The In_{Ni} defect in CuAl2-type NiTa2 (substitution level 1/8) was studied in DFT-PBEsol, where its substitution energy equals 2.3 eV.